First-principles data

formula; system; functional; remark; E_max(proposed path) − E(adsorbed reactant) [eV]
the reaction Ta(NH2)Cl3* → Ta(NH2)Cl2* + Cl* on N-terminated ε-TaN(10-11); -; rev-vdW-DF2; "this method missed its lab check; no saddle was found on the path"; 0.00
bond-breaking step SiH4* → SiH3* + hydrogen adatom on molybdenum (110) with a preadsorbed (CH3)3CN density of 1.7 nm⁻²; surface cell area 1.75 nm²; rev-vdW-DF2; "this method missed its lab check on clean surfaces' barriers; an adsorbed state may be short-lived; it may split as it lands; no saddle was found on the path"; 0.00